First-principles data

According to HSE06, Au2In2SnBi [Cm] has a V/N of 25.5 Å³ per atom.

At the HSE06 level, TaNi6Cu5 [P2/m] shows a theoretical energy band gap of 0.00 eV.

At the HSE12s level, L21 TmPd2Sn shows a DOS within ~0.2 eV of E_F of 2.300 states/eV per atom, a spin polarization P close to the Fermi level of -83.90 % and a maximum local spin moment of 2.043 Bohr magnetons.

According to PET-MAD-S 1.6 (machine-learned potential), Ti3VAl2N2(11-20) [P3m1] (7.3 Å thick film) has a surface energy σ of 2.42 J/m^2.

At the PBEsol level, ordered BaMg2Sb0.5As0.5Bi [Cm] (remark: doubtful) shows a CBM effective mass of 0.32 m_0.

At the MACE-MPA-0 (machine-learned potential) level, the (010) surface of CaBiO3 [P21/c] (12.0 Å film) shows a surface energy σ of 0.59 J/m^2.

According to HSE06, a Mo_Bi center in Pt2Bi3Te [P-3] (1/18 substitution) has a DOS within ~0.4 eV of E_F of 0.373 states/eV per atom.

At the optB88-vdW level, Ta2ReS5Se [Cm] shows a DOS within ~0.4 eV of E_F of 0.409 states/eV per atom.

At the BEEF-vdW level, Sr2Pd6BSi [C2/m] shows a DOS within ~0.4 eV of E_F of 0.412 states/eV per atom.

According to rVV10, an isolated sheet of SnZnTe2 [P6_3mc] (3 monolayers) has an energy of cleavage of 0.40 J/m^2.

At the PBEsol level, a v_Co^× center in dicobalt nitride [Pbcn] (24-atom supercell, N-rich conditions) shows a formation enthalpy of 0.31 eV.

At the rVV10 level, an isolated sheet of vanadia [P2_1/c] (1L) shows a CBM effective mass of 0.84 m_0.

At the PBEsol level, BaTaRhO6(11-20) [P312] (5.3 Å thick film) shows a surface energy σ of 0.70 J/m^2.

At the MACE-MPA-0 (machine-learned potential) level, CdHg2Se2Te [Cmc21] shows a Hill shear modulus of 12.71 GPa, an isotropic Young's modulus in the Voigt–Reuss–Hill (VRH) scheme of 34.18 GPa, an isotropic Poisson ratio (VRH) of 0.345, a polycrystalline longitudinal elastic wave velocity v_l of 2.819 km/s, a transverse elastic wave velocity in the polycrystal of 1.373 km/s and a Debye temperature Θ_D from the average sound velocity of 143.5 K.

According to SOGGA11, Ta3W3Mo2 [Amm2] has a DOS within ~0.4 eV of E_F of 0.567 states/eV per atom.

At the PBEsol level, a Cl_O center (site 1 of 2) in NaCoNi2O6 [C2/m] (1/30 substitution) shows a theoretical highest occupied to lowest unoccupied eigenvalue gap of 0.201 eV.

At the r2SCAN level, a v_Rh^× center in Sr3RhN3 [P6_3/m] (28-site supercell) shows a DOS within ~0.4 eV of E_F of 0.710 states/eV per atom.

At the LDA level, Mg2ZnBN3 [I4/mmm] (remark: doubtful: it includes the strain energy of another functional's geometry) shows a ΔE_f of -0.78 eV per atom.

At the DD-RSH-CAM level, a Pb_Ge center in K2CdGeO4 [I-4] (1/4 substitution) shows a theoretical width of the largest electronic gap close to E_F of 5.246 eV and a theoretical highest occupied to lowest unoccupied eigenvalue gap of 5.246 eV.

At the r2SCAN level, Ca2Ir2RuAu [C2/m] shows a K_0 of 151 GPa.

At the evGW0@r2SCAN level, Rb2Te5 [C2/m] shows a theoretical smallest direct gap of 1.624 eV.

According to vdW-DF2, Bi5SbS2Te7 [Cm] (remark: doubtful: it includes the strain energy of another functional's geometry) has a ΔE_f of -0.14 eV per atom.

According to r2SCAN, IrPt4Pd3(100) [I4/mmm] (7.8 Å thick film) has a DOS within ~0.2 eV of E_F of 1.601 states/eV per atom.

At the r2SCAN level, a Pd_Al center in beta1-Cu3Al [Fm-3m] (x_Pd = 25%) shows a lattice parameter a of 5.798 Å, a ⟨d⟩ from the doped site to its 8 NNs of 2.550 Å and an atomic volume change ΔΩ/Ω_0 of 0.817 %.

At the PET-OMat-S+D3(BJ) (machine-learned potential) level, Se substituting for I (site 2 of 3) in Ti2BrI5 [Amm2] (1 in 20) shows a ΔE_sub of 0.34 eV.

At the r2SCAN level, the (001) surface of U2RhC2 [I4/mmm] (12.3 Å film) shows a DOS within ~0.2 eV of E_F of 0.925 states/eV per atom, a spin polarization P close to the Fermi level of 83.64 % and a maximum local spin moment of 1.726 Bohr magnetons.

According to MACE-MPA-0 (machine-learned potential), a neutral Zr vacancy in ZrTi2VN4 [F222] (32-atom cell, from the pure elements) has a formation enthalpy of 3.66 eV.

At the PBEsol level, Mg3Ni2In2 [R-3m] shows a c33 of 112.7 GPa, a c44 of 31.44 GPa, an isotropic Poisson ratio (VRH) of 0.317, a polycrystalline longitudinal elastic wave velocity v_l of 4.542 km/s, a transverse elastic wave velocity in the polycrystal of 2.350 km/s and a Debye temperature Θ_D from the average sound velocity of 302.5 K.

According to r2SCAN, Mo substituting for Sb in PtSbSe [P3m1] (1 in 9) has a ΔE_sub of 1.40 eV.

According to r2SCAN, a Ta_Co^× center (next to 2 Co, 2 Ir, 6 Ru and 2 Ta) in TaRu3IrCo3 [P-4m2] (relative to the pure elements, supercell of 32 atoms) has a formation enthalpy of -0.61 eV.

According to r2SCAN+SOC, the (001) surface of PdBiAs [P213] (12.7 Å film) has a workfunction of 4.47 eV.

According to PBEsol, HfTiMnRh(110) [P4mm] (6.5 Å thick film) has a total magnetic moment per atom of 0.28 μB per atom.